Simulation summary

| Crystal | Space group | System | Theory | Remark | Result | experiment |
|---|---|---|---|---|---|---|
| Ba<sub>3</sub>MgO<sub>4</sub> | Pmmm | - | r2SCAN meta-GGA | - | volume 19 Å³/atom | - |
| CuMg<sub>2</sub>GaS<sub>4</sub> | I-4 | - | PET-OMAD-S (machine-learned potential) | - | formation enthalpy -1.0 eV atom⁻¹ | - |
| SiGe | R-3m | +1.5% biaxial strain in the (0001) plane | WC | - | volume 22 Å³/atom | - |
| InGa2Al3As4Sb2 | Cm | +3% uniaxial strain along [100] | DFT (PBEsol) | without LO-TO splitting | highest phonon wavenumber at q = 0 (without LO–TO splitting) 343 cm⁻¹ | - |
| WV<sub>3</sub>N<sub>4</sub> | Cmm2 | - | PET-OMat-S (machine-learned potential) | - | volume 9 Å³/atom | - |
| La₃Y₂LuSb₃As₃ | #8 | - | r2SCAN meta-GGA | - | DOS within ~0.4 eV of E<sub>F</sub> 0.119 states/eV per atom | - |
| SrNb2O6 | C2/m | - | MACE-MPA-0 (machine-learned potential) | - | K<sub>0</sub> 85 GPa | - |
| Ta<sub>3</sub>Ti<sub>3</sub>N<sub>4</sub> | P4mm | - | PET-OMat-S (machine-learned potential) | - | elastic stiffness constant C<sub>44</sub> 84.76 GPa; Poisson's ratio from the Hill-averaged bulk and shear moduli 0.308; polycrystalline P-wave velocity 6.057 km s⁻¹; S-wave velocity of the polycrystalline material 3.193 km s⁻¹; θ<sub>D</sub> from elastic constants 464.4 K | - |
| TiIrPtNi | Pmmm | - | PBEsol+DMFT | - | maximum long-time d-shell magnetic moment in the paramagnetic phase 0.179 μB; largest instantaneous d-shell magnetic moment 1.565 μB; QP mass enhancement 1.329 | - |
| Au<sub>3</sub>Zn | P4/mmm | - | DFT (PBEsol) | - | basal-plane ρλ 8.684 10⁻¹⁶ Ω m²; ρλ along the c-axis 9.123 10⁻¹⁶ Ω m² | - |
| ordered NiGa<sub>0.5</sub>Al<sub>0.5</sub> | P6<sub>3</sub>/mmc | - | WC | - | formation enthalpy -0.5 eV atom⁻¹ | - |
| Sr<sub>2</sub>TiPtO<sub>6</sub> | I4/m | - | r2SCAN meta-GGA | - | volume 12 Å³/atom | - |
| TiPtSi | Pnma | - | PET-OMAD-S (machine-learned potential) | - | formation enthalpy -1.1 eV atom⁻¹ | - |
| ordered Sr<sub>0.5</sub>Ca<sub>0.5</sub>O | R-3m | - | r2SCAN meta-GGA | - | CBM effective mass 0.54 m₀ | - |
| PtO<sub>2</sub>F<sub>2</sub> | P-1 | - | evGW@r²SCAN | - | calculated energy gap 3.6 eV | - |
| cubic ZnSe | - | - | r2SCAN meta-GGA | - | cell length a 5.666 Å; density ρ 5.271 g/cm^3; avg. NN distance r<sub>NN</sub> 2.453 Å; mean Zn–neighbor distance (4 nearest neighbors) 2.453 Å | a = 5.667 Å (zinc blende, 300 K), density 5.27 g/cm³ (300 K) |